[r2SCAN] vanadium tantalum titanium nitride VTa2TiN4 (P3m1, trigonal), lattice fixed to that of VRu2TiN4: density of states N(E) averaged over approximately EF ± 0.2 eV = 0.404 states/eV per atom
[WC] tantalum boride Ta2B (I4/mcm, tetragonal), +3% uniaxial strain parallel to [100]: density of states N(E) averaged over approximately EF ± 0.2 eV = 0.488 states/eV per atom
[PBEsol+SOC] TiAg2Al intermetallic (Fm-3m, cubic): density of states N(E) averaged over approximately EF ± 0.2 eV = 0.566 states/eV per atom, average Fermi velocity = 3.998 10⁵ m/s
[PBEsol] lanthanum nickel copper silicide LaNiCuSi2 (P4/nmm, tetragonal), ε_biax = +1.5% in the (001) plane, all other strains zero: density of states N(E) averaged over approximately EF ± 0.2 eV = 0.410 states/eV per atom, elastic strain energy = 6.110 meV per atom, half-trace of the in-plane stress tensor (compression negative) = 3.962 GPa
[v2-sregTM] lead zirconium tantalum oxide Pb2ZrTaO6 (Fm-3m, cubic): density of states N(E) averaged over approximately EF ± 0.2 eV = 0.419 states/eV per atom
[HSE06] gold indium selenide AuInSe2 (R-3m, rhombohedral): density of states N(E) averaged over approximately EF ± 0.2 eV = 0.315 states/eV per atom, average Fermi velocity = 5.720 10⁵ m/s
[SCAN+rVV10] Pt2Si (P-62m): density of states N(E) averaged over approximately EF ± 0.2 eV = 0.199 states/eV per atom
[MS-B86bl] In4MnPd5 intermetallic (P4/mmm, tetragonal) (remark: not the ground state): density of states N(E) averaged over approximately EF ± 0.2 eV = 0.387 states/eV per atom, spin polarization near EF = -6.14 %, largest single-site spin moment (m_max) = 4.108 Bohr magnetons
[PBEsol] zirconium nickel arsenide ZrNi5As (P4/mmm, tetragonal): density of states N(E) averaged over approximately EF ± 0.2 eV = 0.486 states/eV per atom
[TM] Sc3Ru2Ga intermetallic (P4/mmm, tetragonal), ε_biax = +2% in the (001) plane, all other strains zero: density of states N(E) averaged over approximately EF ± 0.2 eV = 0.500 states/eV per atom, elastic strain energy = 12.07 meV per atom, half-trace of the in-plane stress tensor (compression negative) = 5.572 GPa
[PBEsol] PdCo2Sn2 (Pmma): density of states N(E) averaged over approximately EF ± 0.2 eV = 0.714 states/eV per atom, spin polarization near EF = -6.16 %, largest single-site spin moment (m_max) = 0.453 Bohr magnetons
[HSE06] molybdenum selenide MoSe3 (Cmcm, orthorhombic): density of states N(E) averaged over approximately EF ± 0.2 eV = 0.337 states/eV per atom
[PBEsol] Ni3Ag3Ga2 (Pmmm), on the lattice of Ni3Cu3Ga2: density of states N(E) averaged over approximately EF ± 0.2 eV = 0.375 states/eV per atom, Hill shear modulus = 100.7 GPa, modulus of elasticity (Hill average) = 275.2 GPa, Poisson's ratio (Hill) = 0.367, speed of sound (longitudinal, polycrystalline) = 6.414 km/s, aggregate shear-wave velocity VS = 2.942 km/s
[optB88-vdW] palladium platinum copper oxide PdPtCu2O4 (P2/m, monoclinic): density of states N(E) averaged over approximately EF ± 0.2 eV = 0.735 states/eV per atom
[r2SCAN] titanium germanide Ti5Ge (Cmmm, orthorhombic): density of states N(E) averaged over approximately EF ± 0.2 eV = 0.937 states/eV per atom
[r2SCAN] Hf3NbN (Pm-3m): density of states N(E) averaged over approximately EF ± 0.2 eV = 0.511 states/eV per atom
[PBEsol+SOC] Sc4RhCo3 intermetallic (P4/mmm, tetragonal): density of states N(E) averaged over approximately EF ± 0.2 eV = 0.489 states/eV per atom
[HSE06+D3(BJ)] Zr3S4Te2 (P3m1), at 1.5 GPa: density of states N(E) averaged over approximately EF ± 0.2 eV = 0.127 states/eV per atom
[r2SCAN] Ti2Co3Ga (R-3m), on the lattice of Sc2Co3Ga: density of states N(E) averaged over approximately EF ± 0.2 eV = 0.949 states/eV per atom
[r2SCAN] niobium molybdenum chromium nitride NbMo2CrN2 (P4mm, tetragonal), +2% biaxial strain parallel to (001) (remark: doubtful): density of states N(E) averaged over approximately EF ± 0.2 eV = 0.473 states/eV per atom, spin polarization near EF = 13.74 %, largest single-site spin moment (m_max) = 2.899 Bohr magnetons, elastic strain energy = 12.55 meV per atom, half-trace of the in-plane stress tensor (compression negative) = 8.304 GPa
[HSE06] CdGeS2 (P4/mmm, tetragonal): density of states N(E) averaged over approximately EF ± 0.2 eV = 0.026 states/eV per atom
[WC] Co4CuAl5 (R-3m): density of states N(E) averaged over approximately EF ± 0.2 eV = 0.549 states/eV per atom
[AM05] BaNi3 intermetallic (R-3m, rhombohedral), +3% biaxial strain parallel to (0001): density of states N(E) averaged over approximately EF ± 0.2 eV = 1.206 states/eV per atom, average Fermi velocity = 2.215 10⁵ m/s
[N12] In2B3N4As (Imm2, orthorhombic), +1.5% biaxial strain parallel to (001) (remark: doubtful: the k-mesh, or the interpolation on it, may be too coarse): density of states N(E) averaged over approximately EF ± 0.2 eV = 0.228 states/eV per atom
[LDA] Sb4SeTe5 (Imm2, orthorhombic): density of states N(E) averaged over approximately EF ± 0.2 eV = 0.634 states/eV per atom
[PBEsol] In4NPSb2 (R3m, rhombohedral), +3% biaxial strain parallel to (0001): density of states N(E) averaged over approximately EF ± 0.2 eV = 0.137 states/eV per atom, elastic strain energy = 12.08 meV per atom, half-trace of the in-plane stress tensor (compression negative) = 2.409 GPa
[LAK] CaTiIrAl intermetallic (P4/nmm, tetragonal), -1.5% biaxial strain parallel to (110) (remark: doubtful: the average over energy may be far from the value at the Fermi level itself, and can even change the other way): density of states N(E) averaged over approximately EF ± 0.2 eV = 0.182 states/eV per atom
[PBEsol+SOC] Y2InGa intermetallic (P4/mmm, tetragonal) (remark: doubtful): density of states N(E) averaged over approximately EF ± 0.2 eV = 0.553 states/eV per atom
[AM05] nickel germanide Ni7Ge (Pmm2, orthorhombic): density of states N(E) averaged over approximately EF ± 0.2 eV = 1.606 states/eV per atom, spin polarization near EF = -55.21 %, largest single-site spin moment (m_max) = 0.506 Bohr magnetons
[r2SCAN] NbIr2 intermetallic (Cmcm, orthorhombic): density of states N(E) averaged over approximately EF ± 0.2 eV = 0.818 states/eV per atom
[SCAN] Pt5NiAg4 intermetallic (P4/mmm, tetragonal): density of states N(E) averaged over approximately EF ± 0.2 eV = 0.613 states/eV per atom, spin polarization near EF = -19.94 %, largest single-site spin moment (m_max) = 1.100 Bohr magnetons
[rVV10] ZrTiSe2Te2 (C2/m, monoclinic): density of states N(E) averaged over approximately EF ± 0.2 eV = 0.319 states/eV per atom